Simulation summary

[mBJ] YLuSi2O7 (#5): hole mass (harmonic mean over directions) = 3.760 m_e